Formula	Symmetry	System	Theory	Remark	net magnetization [μ_B/atom]
Mn2Cu3	C2/m	(100) surface, 7.3 Å film	PBE	-	1.51
C2 Mn1 O6	No. 14	two-dimensional (2D) nanosheet, 2 layers	PBE+D3(BJ)	-	0.33
Co1 Fe2 Pd1	No. 123	-	r2SCAN	-	2.07
MgMnGe	-	(001) film, about 13 Å thick	r2SCAN	-	0.88
CoAl5	-	(001) film, about 13 Å thick ({111} on the underlying cubic axes), with Fe for the outermost Al	PW91	-	0.34
CuAu-type NiPt	-	(110) facet, 9.5 Å film	WC	-	0.56
Fe3 Pt1	-	slab cut parallel to the (111) plane, about 9 Å thick	PW91	-	2.20
MgCuO3	R-3	-	r2SCAN+D3(BJ)	-	0.20
CuRu3	Pm-3m	(111) surface, 4.3 Å film	vdW-DF-cx	-	0.24
B1 Co2	No. 140	(101) facet, 8.1 Å film	revPBE	-	0.74
B1 Co2 Ni2 Y1	No. 21	-	TPSS	doubtful	0.22
O3-type NaCrS2	No. 166	-	LDA	-	0.75